bare Ru(0001), reaction C2H3O2* + NH3 → AcOH + NH2* at a full inhibitor layer of acetic acid (bound by AcOH → C2H3O2* + ½ H2; 7.6 per nm²), 1.57 nm² cell, gas at 10 Pa by transition-state theory on optB88-vdW//r2SCAN+rVV10 (remark: r2SCAN+rVV10 missed its lab check on layers' densities and losses) → log10 of the reverse rate constant in s⁻¹ at 250 °C 12.7, base-10 logarithm of the reactive sticking coefficient, 250 °C -13.8